[r2SCAN+rVV10] (0001) surface of β-Si3N4 terminated by F (6.0 nm⁻²) and NH (6.0 nm⁻²), etch step (*N)2SiF2 + HF(g) + HF(g) → (*N)SiF3 + *NH + HF(g) (HF breaking the Si-N back bond, with a second HF as the proton's relay; once the site has reacted with 1 HF; the site also has a dative bond to *NH2), 1.50 nm² surface cell (remark: this method missed its lab check on barriers; a higher saddle may lie on the way; a lower path may exist; other bonds change too): reverse barrier (from the adsorbed products) = 2.32 eV
[r2SCAN+rVV10] fluorinated anatase TiO2(001), with 4.7 terminal F per nm², after adsorbing 4.7 HF per nm², 1.28 nm² cell (remark: a rebuilt layer, which a real surface needn't reach): mean Bader charge (added F bonded to 2 Ti) = -0.72 e, mean F-Ti bond length (added F bonded to 2 Ti) = 1.951 Å
[DFT (r2SCAN)] baddeleyite-type hafnium oxide, sulfur atom occupying an oxygen lattice site neighboring an indium atom occupying a hafnium lattice site, charge state +3, at the O site coordinated by 4 Hf at 2.14–2.25 Å (remark: such values missed their lab check, which had only other elements; the frozen core may make Hf's shifts 10 to 20% too large): initial-state Hf 4f binding-energy shift from the perfect crystal (one atom 3.1 Å from the defect's centre) = 0.35 eV, initial-state Hf 4f binding-energy shift from the perfect crystal (one atom 3.3 Å from the defect's centre) = 0.48 eV, initial-state Hf 4f binding-energy shift from the perfect crystal (one atom 3.6 Å from the defect's centre) = 0.53 eV, initial-state Hf 4f binding-energy shift from the perfect crystal (one atom 4.9 Å from the defect's centre) = 0.82 eV
[PBEsol + non-self-consistent spin-orbit coupling on rescaled r2SCAN geometries] OsAl (#221), free-standing 1.82 nm thick (111) film, conduction along [10-1] at 300 K, 21 layers of atoms, each face ending in aluminum (remark: not checked against measurements): ballistic conductance per width (Fermi level shifted by -0.2 eV) = 19.5 G₀/nm, ballistic conductance per width (Fermi level shifted by -0.1 eV) = 18.2 G₀/nm, ballistic conductance per width (Fermi level shifted by +0.1 eV) = 16.4 G₀/nm, ballistic conductance per width (Fermi level shifted by +0.2 eV) = 16.3 G₀/nm